Computed values

Compound, Case, Method, Remark, Result
AlCl₃* → AlCl₂* + Cl* on Al/Sc-terminated Al₃Sc(111) with 4.3 preadsorbed N(CH₃)₂ per nm², slab area 1.16 × 10⁻¹⁴ cm² per cell, rev-vdW-DF2, the saddle has no imaginary mode on a rigid slab; the surface itself rearranges, r(Al···Cl) of the scissile bond in the transition structure 3.38 angstrom; q_Bader(ads) at the TS -0.86 e; ΔZPE‡ (forward) 0.00 eV
the reaction AlH(CH3)Cl* → AlH(CH3)* + Cl* on Al/Ru-terminated RuAl(110), -, rev-vdW-DF2, -, "r(Al···Cl) of the scissile bond in the transition structure 2.64 angstrom; imaginary frequency of the transition state (magnitude, rigid slab) 46 cm^-1; q_Bader(ads) at the TS 0.20 e; ΔZPE‡ (forward) -0.02 eV"
adsorbed Al(CH₃)₂Cl → adsorbed Al(CH₃)₂ + adsorbed Cl on Al/Ni-terminated NiAl(110) bearing 1.2 iPr-amd ligands per nm², "1.64 nm² cell, iPr-amd: N,N'-diisopropylacetamidinate", rev-vdW-DF2, -, "r(Al···Cl) of the scissile bond in the transition structure 2.84 angstrom; imaginary frequency of the transition state (magnitude, rigid slab) 62 cm^-1; q_Bader(ads) at the TS -0.21 e; ΔZPE‡ (forward) -0.02 eV"